First-principles data

crystal & symmetry & system & functional & result \\
\hline
HfCo2NiGe2 & P-4m2 & on the lattice of HfPd2NiGe2 & r2SCAN meta-GGA & near-Fermi-level density of states (DOS, window half-width ≈ 0.2 eV) 0.756 states/eV per atom; spin polarisation near the Fermi level -17.42 %; largest on-site spin moment 1.464 μB \\
Zr2N2Te & No. 164 & under uniaxial strain of +1.5% in the [11-20] direction & SCAN & near-Fermi-level density of states (DOS, window half-width ≈ 0.2 eV) 0.108 states/eV per atom \\
LuRh2Ni & No. 123 & in the LuPt2Ni lattice & r2SCAN meta-GGA & near-Fermi-level density of states (DOS, window half-width ≈ 0.2 eV) 0.979 states/eV per atom; ⟨v_F⟩ 3.424 10⁵ m/s; spin polarisation near the Fermi level -15.77 %; largest on-site spin moment 0.715 μB \\
Ti2Nb3Ru5 & P4/mmm & +1.5% shear strain between [001] and [110] & HSE06 hybrid DFT & near-Fermi-level density of states (DOS, window half-width ≈ 0.2 eV) 0.684 states/eV per atom; strain energy 0.894 meV per atom; shear stress τ 1.216 GPa \\
Ti2InN & No. 194 & (0001) plane strained biaxially by +1.5% & MS-PBEl & near-Fermi-level density of states (DOS, window half-width ≈ 0.2 eV) 0.594 states/eV per atom; strain energy 4.803 meV per atom; mean in-plane normal stress in the tension-positive convention 3.281 GPa \\
Ag8Si & No. 139 & - & DFT (PBEsol) & near-Fermi-level density of states (DOS, window half-width ≈ 0.2 eV) 0.248 states/eV per atom \\
BaZnAlGa2 & Imm2 & - & HSE12s & near-Fermi-level density of states (DOS, window half-width ≈ 0.2 eV) 0.295 states/eV per atom \\
Ta4InSnC2 & P-6m2 & - & r2SCAN+SOC & near-Fermi-level density of states (DOS, window half-width ≈ 0.2 eV) 0.407 states/eV per atom \\